{"formula": "cubic Co6 Ge1 La12", "sg": "Im-3, no. 204", "xc": "r2SCAN", "remark": "the magnetic order is undecided", "magnetic moment [μB per atom]": 0.03}